Crystal; System; Functional; Remark; Result
Ir(hfac)* + O* → Ir(CF3C(O)CC(CF3)O)* + OH* over Ir(100), hfac being hexafluoroacetylacetonate; hfac: hexafluoroacetylacetonate; optB88-vdW//rev-vdW-DF2; this method puts whole depositions too far uphill; ΔE_r (each adsorbed species calculated separately) -0.33 eV
reaction of adsorbed cyclo[CCH2CHCHCCH2CHCH] with adsorbed O to adsorbed cyclo[CCH2CHCHCCHCHCH] and OH on Rh(100); -; RPBE//rev-vdW-DF2; not checked against measurements; ΔE_r (each adsorbed species calculated separately) -0.20 eV
H-covered Si(110) with one adatom bound to each topmost Si; "etch step F(g) → F (on the site's neighbour Si), with the surface's Si-Si (the named bond) parted (the first reaction of F• near the Si-Si chain bond of (*Si)(*SiH)SiF2; once the site has reacted with 1 HF), simulation cell of 1.25 nm²"; r2SCAN+rVV10; not checked against measurements; ΔE (separated reactants → product) -3.33 eV
reaction Al(EtCp)(CH3)* → Al(CH3)* + (EtCp)* on Al-terminated NiAl(100); -; optB88-vdW//rev-vdW-DF2; "this method puts whole depositions too far uphill; an adsorbate's ring lies on the surface, and has nearly left its metal"; ΔE_r (each adsorbed species calculated separately) -1.16 eV
elementary step Al(CH3)I2* → AlI2* + CH3* on the Al-terminated D0₂₃-ZrAl3(110) slab; -; rev-vdW-DF2; this method puts whole depositions too far uphill; ΔE_r (each adsorbed species calculated separately) 0.00 eV
reaction Cu(dmap)* → Cu(CH3N(CH3)CH2C(CH3)O)* + H* on Al/Cu-terminated θ-CuAl2(101); dmap: 1-dimethylamino-2-propoxide; optB88-vdW//rev-vdW-DF2; this method puts whole depositions too far uphill; ΔE_r (each adsorbed species calculated separately) 0.78 eV
a-SiO2 surface, OH coverage 4.1 nm⁻²; "reaction O-H* + O-VO(OiPr)2* → (O)2VO(OiPr)* + iPrOH (later ligand exchange; following O-H* + VO(OiPr)3 → O-VO(OiPr)2* + iPrOH; the grafted V is bonded to one O of the surface), A = 1.45 nm² per surface cell"; rev-vdW-DF2//r2SCAN+rVV10; "not checked against measurements; one patch of a glass that a learned potential made"; "reaction energy including product desorption 1.16 eV; ΔE_rxn (adsorbed products, before desorption) 0.56 eV; product desorption energy 0.60 eV"